First-principles data

1. Y3GeTe2 in P-3m1, no. 164: PBEsol formation energy -1.31 eV/atom
2. NbMn8Ru3 in P3m1, no. 156, neutral missing Mn atom (site 1 of 4), 36-atom cell, from the pure elements: r2SCAN+rVV10 (remark: doubtful: the reference from which the result counts may be unsound) formation energy 2.22 eV
3. Mg2TaN3(110) surface in C2/c, no. 15, 14.9 Å film: vdW-DF-C09 (remark: doubtful: it includes the strain energy of another functional's geometry) surface energy 1.85 J/m2
4. Hf2TiV2S10 in P-3m1, no. 164, neutral missing S atom (site 2 of 5), 45-atom cell: r²SCAN density of states within about 0.4 eV of the Fermi level 0.376 states/eV per atom, spin polarisation near the Fermi level 84.74 %, net spin moment of the cell 8.001 μB, largest spin moment on one atom 1.251 μB
5. Nb7B6S in P-1, no. 2, close pair: mBEEF density of states within about 0.4 eV of the Fermi level 0.358 states/eV per atom
6. Rb2Se5 in C2/m, (010) surface, 17.0 Å film: PBEsol surface energy 0.26 J/m2
7. TaNb2Ge2 in P4/mbm, no. 127: r²SCAN volume 16.6 Å³/atom
8. AgCuIn2Bi2 in F222, no. 22: HSE06 computed band gap 0.00 eV
9. Y3AlN in Pm-3m, no. 221, Si incorporated on the Al sublattice, 1 in 8: HISS density of states within about 0.4 eV of the Fermi level 0.366 states/eV per atom
10. Pt2ZnAu in C2/c, no. 15: PBEsol formation energy -0.20 eV/atom
11. Ba2LaTaO6 in C2/m, no. 12, S incorporated on the O sublattice (4-fold site), 16.7% S: HSE06 lattice constant a 10.79 Å, lattice constant b 6.677 Å, lattice constant c 6.290 Å, mean distance from the doped site to its nearest neighbour 2.654 Å, change in volume per atom 11.07 %
12. GdBiS3 in Cm, no. 8: r²SCAN (remark: doubtful: it includes the strain energy of another functional's geometry) formation energy -1.28 eV/atom
13. Sc9In3O2 in P-3m1, no. 164, Br incorporated on the O sublattice, 1 in 4: PBEsol substitution energy 5.81 eV
14. K4Pt2TeSe3 in Cm, no. 8: r²SCAN hole mass (harmonic mean over directions) 1.555 m_e, energy of mixing from K2PtTe2 and K2PtSe2 in the Immm structure 11.65 meV/atom
15. Y2ScGaN4(010) surface in C2/m, no. 12, 4.9 Å film: r²SCAN computed band gap 0.00 eV
16. Au6Sn3Bi(010) surface in Cmc21, no. 36, 10.8 Å film: HSE06 (remark: doubtful) density of states within about 0.2 eV of the Fermi level 0.246 states/eV per atom